* BaPtAuAs$_{2}$ (P4/nmm), neutral interstitial N ($\mathrm{N_{i}}$), 30-atom cell: HSE06 density of states within about 0.4 eV of the Fermi level 0.279 states/eV per atom
* VGe$_{2}$ (P6$_{2}$22): r2SCAN+D3(BJ)-ATM theoretical band gap 0.00 eV
* Fe$_{2}$Co$_{3}$Pt$_{5}$ (P4/mmm), Ir replacing Pt ($\mathrm{Ir_{Pt}}$) (site 1 of 3), 20% Ir: LDA density of states within about 0.4 eV of the Fermi level 1.218 states/eV per atom, spin polarisation near the Fermi level -20.81 %, net spin moment of the cell 9.907 μB, largest spin moment on one atom 2.720 μB
* NiCu3Al2 (P3m1): PBEsol+DMFT largest lasting moment of a d shell in the paramagnet 0.292 μB, largest instantaneous moment of a d shell 1.012 μB
* ZnGa$_{4}$GeN$_{6}$ (Cm), Si replacing Ga ($\mathrm{Si_{Ga}}$) (site 1 of 2), 1 in 12: r2SCAN+D3(BJ)-ATM substitution energy 0.66 eV
* Cu$_{2}$AgAuGa$_{4}$O$_{8}$ (C2/m): OFR2 theoretical band gap 0.71 eV
* HfTaVSi$_{6}$ (P2), Ga replacing Si ($\mathrm{Ga_{Si}}$) (next to 1 Hf, 5 Si, 1 Ta and 3 V), 1 in 24: WC density of states within about 0.4 eV of the Fermi level 0.298 states/eV per atom
* Bi$_{2}$Sb$_{4}$SeTe$_{8}$ (Cm), 2D sheet, 2 layers: HSE06+D3 (remark: doubtful) ionization potential 5.02 eV
* Zr6Co6Li2Ni (Immm): r2SCAN mean distance from Ni to its 4 nearest neighbours 2.481 Å
* LuScV$_{2}$O$_{8}$ (I$\bar{4}$): LAK (remark: doubtful: it includes the strain energy of another functional's geometry) energy of formation -3.25 eV per atom
* Ca$_{6}$PdSb$_{2}$ (P$\bar{6}$2m), Sn replacing Sb ($\mathrm{Sn_{Sb}}$), 16.7% Sn: r2SCAN density of states within about 0.4 eV of the Fermi level 0.591 states/eV per atom
* CaRh$_{2}$GaGe (I4mm), neutral antisite Rh on the Ge sublattice ($\mathrm{Rh_{Ge}}$), 25-atom cell: EV93 density of states within about 0.4 eV of the Fermi level 0.464 states/eV per atom
* perovskite LaNiO$_{3}$ (R$\bar{3}$c), Hf replacing Ni ($\mathrm{Hf_{Ni}}$), 12.5% Hf: r2SCAN lattice constant a 5.481 Å, lattice constant c 13.23 Å, mean distance from the doped site to its 6 nearest neighbours 2.036 Å, change in volume per atom 3.233 %
* Sr$_{2}$ZnSbP (Ima2): HSE06 theoretical band gap 0.95 eV
* GdPdSb (P6$_{3}$mc), (10$\bar{1}$0)-oriented surface, 7.9 Å film: PBEsol density of states within about 0.2 eV of the Fermi level 0.261 states/eV per atom, spin polarisation near the Fermi level 39.24 %, largest spin moment on one atom 6.964 μB
* alpha-Ga$_{4}$GeO$_{8}$, S replacing O ($\mathrm{S_{O}}$) (next to 2 Ga and 1 Ge), 12.5% S: DD-RSH-CAM theoretical widest gap near the Fermi level 2.104 eV, theoretical gap between filled and empty levels 2.104 eV
* FrRbMnF$_{6}$ (F$\bar{4}$3m), (110)-oriented surface, 9.4 Å film: r2SCAN+rVV10 (remark: doubtful: it includes the strain energy of another functional's geometry) surface energy 0.21 J/m²
* HfRhNiZn (I$\bar{4}$m2), (100)-oriented surface, 8.1 Å film: PBEsol density of states within about 0.2 eV of the Fermi level 0.586 states/eV per atom
* InAl$_{2}$As$_{3}$ (Pmn2$_{1}$), (100)-oriented surface, 12.3 Å film: HSE06 electron affinity 3.90 eV
* alpha-TiCr$_{2}$, Cu replacing Ti ($\mathrm{Cu_{Ti}}$), 1 in 8: r2SCAN density of states within about 0.4 eV of the Fermi level 0.834 states/eV per atom
* W3S4Te2 (Cm): HSE06+D3(BJ) theoretical widest gap near the Fermi level 1.079 eV, theoretical gap between filled and empty levels 1.079 eV
* TiRe2S3Se3 (Cm): r2SCAN+rVV10 (remark: doubtful: the gap is so narrow that the bands may be inverted) hole mass (harmonic mean over directions) 1.553 m_e
* Pt$_{3}$AgCu$_{2}$Al$_{2}$ (Pmmm), neutral antisite Cu on the Al sublattice ($\mathrm{Cu_{Al}}$), 32-atom cell: r2SCAN mean outward shift of the defect site's first shell of neighbours -0.002 Å, largest shift of a host atom 0.080 Å
* ZrCu$_{2}$Ga (Fm$\bar{3}$m), Al replacing Ga ($\mathrm{Al_{Ga}}$), 1 in 8: HSE06 substitution energy -0.17 eV
* W$_{3}$B$_{2}$ (P4/mbm), P replacing B ($\mathrm{P_{B}}$), 1 in 12: SG4 substitution energy 1.31 eV
* PbO (P6$_{3}$mc), 2D sheet, 4 layers: r2SCAN+rVV10 mean electron mass 0.59 electron masses
* Ti$_{2}$NbCo$_{3}$ (Imma), (001)-oriented surface, 17.6 Å film: HSE06 work function 4.28 eV
* Al8P2As3Sb3 (Cm), Sn substituting for Sb (site 3 of 3), 1 in 6: r2SCAN lattice constant a 27.10 Å, lattice constant b 4.057 Å, lattice constant c 7.170 Å, mean distance from the doped site to its 4 nearest neighbours 2.623 Å, change in volume per atom -0.018 %
* CoSI (C2/m), 2D sheet, 1 layer: HSE06 ionization potential 5.64 eV
* Mo3GaSe3 (P63/m), Zn substituting for Ga, 1 in 4: r2SCAN+rVV10 theoretical gap between filled and empty levels 0.000 eV
* TaW$_{3}$ (Immm), (010)-oriented surface, 9.0 Å film: PBEsol density of states within about 0.2 eV of the Fermi level 0.667 states/eV per atom
* Cd$_{2}$ZnTe$_{3}$ (C2), (100)-oriented surface, 13.5 Å film: HISS+SOC theoretical smallest direct gap 2.201 eV